Computed values

- AuPt (P4/mmm), (110) surface, 5.9 Å film: DFT-PBE calculated band gap 0.00 eV [lab value: bulk Au0.5Pt0.5 (alloy): band gap 0 eV (metallic, no gap)]
- TiO₂-B(100) surface, 11.7-Å-thick slab: DFT-PBEsol calculated band gap 2.81 eV [lab value: TiO2 (TiO2 (B), C2/m): band gap 3.0 eV (n-type)]